Computed values

With r2SCAN, we obtain for Eu₂CuZnSn₂ [P3m1, trigonal] a magnetic moment of 0.00 μB/atom.